We ran HSE06 ΔSCF on r2SCAN+rVV10 geometries on a Co atom (in C11H10Co2O5; bonded to 4 C and Co, and to O of the surface) of the adsorbed product of the step CCTBA → CO* + C11H10Co2O5* (CCTBA dissociates at its Co-C bond) on bare alpha-Al2O3 (0001) (coverage 0.73 per nm²) (remark: not checked against measurements; the product may have lower forms; less sure for a transition metal in a compound) and found that its core-level Co 2p3/2 binding-energy shift (relative to Co bonded to 5 C and Co in gaseous CCTBA) is -1.10 eV.

When aluminum replacing gallium neighboring aluminum replacing gallium in β-Ga2O3 (#12) (charge 0, on the Ga site with 6 O at 1.94 to 2.08 Å, atom: Al with 6 O at 1.88 to 2.01 Å, part of the defect) is calculated with PBEsol ΔSCF on r2SCAN geometries (remark: such values missed their lab check, which had only other elements), the core-level Al 2p binding-energy shift (relative to Al on Ga's site at charge 0) is 0.02 eV.

When detachment of the C(CH2)CHCHCHCH ring from Ir(cyclo[C(CH2)CHCHCHCH])* on Ir(100), with both the ring and Ir remaining adsorbed is calculated with harmonic transition-state theory on optB88-vdW//rev-vdW-DF2 (remark: the same calculation in rev-vdW-DF2 missed its lab check on barriers; an adsorbate's ring lies on the surface, and has nearly left its metal), the log10 of the forward rate constant in s⁻¹ (200 °C) is -2.2, the log10 of the forward rate constant in s⁻¹ (300 °C) is 0.5 and the log10 of the forward rate constant in s⁻¹ (400 °C) is 2.4.

When thermal atomic layer deposition of W on W(110) from WBr5 and H2, with WBr5 dosed first (doses: 10 Pa for 2 s then 100 Pa for 10 s, with 5 s purges) is calculated with a mean-field microkinetic model on RPBE//rev-vdW-DF2 (worse than guessing on published processes) (remark: this model missed its lab check; depends on steps whose barriers are unknown; no growth of W; that may be false, as this functional puts deposition too far uphill), the net W growth per cycle (100 °C) is 0.00 atoms/nm², the net W growth per cycle (200 °C) is 0.00 atoms/nm² and the net W growth per cycle (300 °C) is -0.018 atoms/nm².

We ran rev-vdW-DF2 on MoS2 multilayer (6 layers, AbA/BcB/AbA/BcB/CaC/BcB stacking, bottom to top) (sites lettered from the bottom, anions in capitals) (remark: not checked against measurements) and found that its valence band maximum relative to the vacuum above is -5.507 eV and its conduction band minimum relative to the vacuum above is -4.602 eV.

When a single Au adatom at an A step (with a square microfacet) of Os(0001) is calculated with r2SCAN+rVV10, the distance to the nearest Os atom (at the step's foot) is 2.73 Å, the Bader charge (at the step's foot) is -0.29 e and the magnitude of its Hirshfeld spin moment (at the step's foot) is 0.00 μB.

We ran r2SCAN+rVV10 on the reaction TaCl5 → TaCl4* + Cl* (dissociative adsorption) on bare HfO2(-111) (monoclinic) (1.31 nm² cell) (remark: not checked against measurements) and found that its adsorption energy before reaction (negative if bound) is -3.53 eV, its reaction energy (from the separated reactants to the product) is -3.72 eV and its reaction energy (from the separated reactants to the product, at the best site found) is -3.94 eV.

We ran r2SCAN with HSE06 band edges on interstitial Si in Zn4SeS3 (P-43m) (an ordered alloy) (remark: a lower state may be missing; a charge may not be stable; the host's gap may be too narrow) and found that its transition level above valence band (+2/+1) is 1.38 eV, its transition level below conduction band (+2/+1) is 1.65 eV, its transition level above valence band (+1/0) is 1.50 eV, its transition level below conduction band (+1/0) is 1.53 eV, its transition level above valence band (0/-1) is 2.72 eV and its transition level below conduction band (0/-1) is 0.32 eV.

When the gas-phase reaction Fe(C5Me5)2 → Fe(C5Me5) + C5Me5 is calculated with a collision-limit estimate on ωB97M(2)//PBE0-D3(BJ) (remark: not checked against measurements; the functionals disagree widely; far from the other functionals), the log10 of an upper bound on the high-pressure rate constant in s⁻¹ (200 °C) is -48.5, the log10 of an upper bound on the high-pressure rate constant in s⁻¹ (300 °C) is -36.0 and the log10 of an upper bound on the high-pressure rate constant in s⁻¹ (400 °C) is -27.2.

We ran r2SCAN+rVV10 on CF2 on H-terminated 4H-SiC(000-1), all top-layer C dangling bonds capped by H (coverage 1.02 per nm², reacted: CHF2 (with H from the surface, on C)) (remark: not checked against measurements; other products may be lower) and found that its reactive adsorption energy from the gas (negative if exothermic) is -2.79 eV.

We ran PBEsol on r2SCAN geometries on solute Na atoms in IrSi (#62) (rich limits set by the pure elements or spontaneous vacancies, ignoring other compounds) (remark: not checked against measurements) and found that its equilibrium activation energy of diffusion as an interstitial, from its most stable site (Ir-rich) is 2.77 eV and its equilibrium activation energy of diffusion as an interstitial, from its most stable site (Si-rich) is 4.17 eV.

When hafnium replacing yttrium neighboring aluminum replacing yttrium in cubic Y2O3 (#206) (charge 0, spin 1/2, on the Y site with 6 O at a mean 2.28 Å and the Y site with 6 O at a mean 2.28 Å, about C1 symmetry, nucleus: Y with 6 O at 2.24 to 2.52 Å, with the most spin) is calculated with PBEsol on HSE06 geometries, the net spin on the atom (in its Voronoi cell) is 0.193 electrons.

We ran HSE06 on r2SCAN+rVV10 geometries on B1-phase ZnO with Ge occupying 4.17% of the cation sites and 4.17% of the cation sites vacant for charge compensation (stress-free, one quasi-random Zn44Ge2O48 cell) (remark: not checked against measurements) and found that its highest filled level relative to the wurtzite phase's (aligned at the anions) is -0.25 eV and its lowest empty level relative to the wurtzite phase's (aligned at the anions) is 0.27 eV.

When osmium replacing silicon in beta-Si3N4 (charge +2, spin 1, about Cs symmetry, nucleus: Si with 4 N at 1.70 to 1.79 Å, 3.17 Å from the atom with the most spin) is calculated with DFT-HSE06 (remark: the ground state is unsure), the net spin on the atom (in its Voronoi cell) is 0.005 electrons, the net s spin on the atom (in its PAW sphere) is 0.001 electrons, the net p spin on the atom (in its PAW sphere) is 0.003 electrons and the net d spin on the atom (in its PAW sphere) is 0.002 electrons.

We ran rev-vdW-DF2 on a single Ga-for-Si substitution 5.1 Å under the mixed Si–Ti termination of Ti5Si3(0001) and found that its height of Ga above the clean surface's top atoms is -5.11 Å, its displacement of Ga from the lattice site is 0.02 Å, its distance from Ga to the nearest Ti is 2.59 Å, its distance from Ga to the nearest Si is 2.97 Å, its Bader charge of Ga is -1.36 e and its largest displacement of a host atom is 0.07 Å.

When the band of the O-H stretch of hydrogen-bonded OH bonded to Si (the higher in wavenumber of 2 such; one mode per cell) at the reacting site after the step (O)2Hf(NEtMe)2* + H2O → (O)2Hf(NEtMe)(OH)* + HNEtMe (earlier: Hf(NEtMe)4 binds at O-H and loses NEtMe as HNEtMe, then the grafted group loses NEtMe as HNEtMe to another O-H) on a-SiO2 surface at a coverage of 4.1 OH/nm² (1.5 nm² cell) is calculated with r2SCAN+rVV10 (remark: one small patch, and a learned potential made the glass; the product may have lower forms), the mean length of the stretching bonds is 0.974 Å, the Cartesian force constant between the bond's two atoms (along the bond) is 43.1 eV/Å² and the hydrogen-bond length from H to O is 1.74 Å.

When copper replacing antimony in BiSbTe3 (#10) (an ordered alloy) is calculated with r2SCAN+rVV10, the Bader charge of the Cu atom (defect charge -2) is 0.21 e.

When the gas-phase protolysis ReCl5 + (CH3)2NNH2 → Re(CH3N(CH3)NH)Cl4 + HCl is calculated with PBE0-D3(BJ)//ωB97X-D3(BJ) (remark: the same calculation in ωB97M-V missed its lab check on transition metals' reaction enthalpies; strong spin-orbit coupling is left out), the reaction enthalpy at 298 K is -71.2 kJ/mol.

We ran ωB97M-V//ωB97X-D3(BJ) on the bimolecular gas-phase exchange SiH(CH3)3 + SiCl(CH3)3 → SiHCl(CH3)2 + Si(CH3)4 and found that its Eckart tunneling factor at the highest transition state (100 °C) is 1, its Eckart tunneling factor at the highest transition state (200 °C) is 1, its Eckart tunneling factor at the highest transition state (300 °C) is 1 and its Eckart tunneling factor at the highest transition state (400 °C) is 1.

We ran PBEsol on HSE06 geometries on a hydrogen interstitial neighboring oxygen replacing arsenic in GaAs (charge +1, spin 1/2, about Cs symmetry, nucleus: As with 4 Ga at 2.45 Å, 6.09 Å from the atom with the most spin, mean of 2 alike) (remark: this charge is never the stable one; the isotropic part lacks core polarization; in a test radical the isotropic part was over 25% off the all-electron value) and found that its isotropic ⁷⁵As hyperfine coupling a is 33.8 MHz and its axial ⁷⁵As hyperfine coupling b (A∥ = a + 2b) is 6.33 MHz.

We ran B3LYP-D4/C-PCM on the second intermediate in the aqueous cleavage of the Si-Sb bond of SiH2(OH)-SbH2 (a cluster model of antimony-doped silicon) by water (helped by NH3) (3 further explicit waters, etchant at 1 mol/L, associative path; at this point: with the bond broken and a new group on the center) and found that its Si-Sb distance (bond to the leaving group) is 4.472 Å.

We ran r2SCAN+rVV10//rev-vdW-DF2 on the reaction Ni(CH2CHCH2)(Cp)* → Ni(CH2CHCH)(Cp)* + H* on Si-terminated NiSi2(111) precovered with 5.2 H per nm² (1.15 nm² cell) (remark: the same calculation in rev-vdW-DF2 missed its lab check on clean surfaces' barriers) and found that its activation barrier from the adsorbed reactant is 1.25 eV and its energy of the transition state relative to the gas-phase reactant is -0.51 eV.

When the reaction SiH2I2* → SiH2I* + I* on Si-terminated TaSi2(10-12) precovered with 3.9 N(CH3)2 per nm² (1.53 nm² cell) is calculated with RPBE//rev-vdW-DF2 (remark: the surface itself rearranges; the layer rearranges into a higher form than its reference, and a lower one may exist; an adsorbed state may be short-lived; only an estimate, as no saddle converged), the reverse activation barrier from the separately adsorbed products is 1.99 eV.

When an oxygen vacancy neighboring silicon replacing zirconium in m-ZrO2 (charge 0, on the O site with 3 Zr at 2.05 to 2.16 Å, atom: Si with 3 O at 1.69 to 1.80 Å, part of the defect) is calculated with HSE06 ΔSCF on r2SCAN geometries (remark: such values missed their lab check; the frozen core may make Si's shifts 10 to 20% too large), the core-level Si 2p binding-energy shift (relative to Si on Zr's site at charge 0) is -1.84 eV.

We ran HSE06 on r2SCAN+rVV10 geometries on O-deficient orthorhombic Pca2_1 HfO2 with uncompensated vacancies on 3.12% of the O sites (clamped to the polar phase's (111) plane at +2% biaxial strain, in its own lowest orientation, Hf32O62 cell) (remark: not checked against measurements) and found that its energy relative to the polar Pca21 film is 0.0 meV per formula unit.

When subsurface interstitial H under the Al/Ru-terminated RuAl(110) surface (the most weakly bound atom of an adsorbed layer of 10.5 H atoms/nm² (8 per cell), with the others left on the surface, most stable site 2.15 to 4.3 Å deep) is calculated with BEEF-vdW on rescaled rev-vdW-DF2 geometries (remark: the same calculation in rev-vdW-DF2 missed its lab check on pure metals), the energy relative to H on the surface is 0.93 eV.

We ran DD-RSH-CAM on palladium replacing silicon in zircon-type HfSiO4 and found that its zero phonon line (hole capture at charge -2) is 4.54 eV, its relaxation energy (hole capture at charge -2) is 1.18 eV, its mean phonon energy (hole capture at charge -2) is 70 meV, its lower bound on the Huang Rhys factor (hole capture at charge -2) is 16.9, its classical barrier to nonradiative capture (hole capture at charge -2) is 2.39 eV and its emission peak if radiative (hole capture at charge -2) is 3.36 eV.

We ran DFT-r2SCAN on an In atom (with a share of the trapped electrons; neighbours O at 2.11, 2.13, 2.16 and 2.40 Å; nearest metal In at 2.86 Å; 1.75 Å from the defect) at an O vacancy with one H 3.2 Å away (charge -1; as H on metal; the missing O was bonded to 4 In; the metals nearest to the vacant site are In at 1.8 Å, In at 1.8 Å, In at 2.4 Å, In at 3.8 Å and In at 3.8 Å) in amorphous indium gallium oxide with an atomic In:Ga ratio of 3:1 (remark: such values missed their lab check, which had only other elements; a learned potential made the glass; metals trap two of the electrons, and in HSE06 such forms are almost never as stable as charge +1) and found that its quadrupole coupling C_Q of ¹¹⁵In is -330 MHz and its field-gradient asymmetry η is 0.68.

When gaseous O2CH (name: the neutral radical of the formato ligand) is calculated with G0W0@ωB97X-D3(BJ)//ωB97X-D3(BJ) (remark: not checked against measurements), the binding energy of occupied level 7 (counted from the highest, with levels of like energy grouped) is 17.4 eV, the binding energy of occupied level 8 (counted from the highest, with levels of like energy grouped) is 17.9 eV, the binding energy of occupied level 9 (counted from the highest, with levels of like energy grouped) is 18.6 eV, the binding energy of occupied level 10 (counted from the highest, with levels of like energy grouped) is 20.4 eV, the binding energy of occupied level 11 (counted from the highest, with levels of like energy grouped) is 21.4 eV and the binding energy of occupied level 12 (counted from the highest, with levels of like energy grouped) is 32.3 eV.

We ran RPBE//rev-vdW-DF2 on Al(CH3)3 adsorbed on Al-terminated Al3Ti(110) precovered with 3.6 CH3CH(CH3)O per nm² (1.4 nm² cell) (remark: the same calculation in rev-vdW-DF2 missed its lab check on clean surfaces; an adsorbed state may be short-lived; it binds differently on the clean surface) and found that its change in adsorption energy from the clean surface (positive if weaker) is 0.37 eV.

When a freestanding 0.75-nm-thick (101)-oriented thin film of CuAl2 (#140) (12 atomic layers, both faces Al-terminated and cut 0.34 Å above the next Cu layer, with 4.3 Cl atoms/nm² adsorbed in an ordered layer on the top face, 300 K, current along [1-1-1]) is calculated with RPBE on rescaled r2SCAN geometries (remark: not checked against measurements), the ballistic conductance per width (Fermi level shifted by -0.2 eV) is 4.77 G₀/nm, the ballistic conductance per width (Fermi level shifted by -0.1 eV) is 5.05 G₀/nm, the ballistic conductance per width (Fermi level shifted by +0.1 eV) is 5.28 G₀/nm and the ballistic conductance per width (Fermi level shifted by +0.2 eV) is 4.37 G₀/nm.

We ran rev-vdW-DF2 on the band of the antisymmetric Si-C stretch of CH3 bonded to Si (mixed with the rock of CH3 bonded to Si; 2 modes per cell) at the reacting site after the step O-H* + SiMe3(NMe2) → O-SiMe3* + HNMe2 on amorphous InGaZnO4 with 6.9 OH per nm² (1.2 nm² cell) (remark: not checked against measurements; one small patch, and a learned potential made the glass; the product may have lower forms) and found that its infrared intensity (per cell, field normal to the surface) is 1.7 km/mol.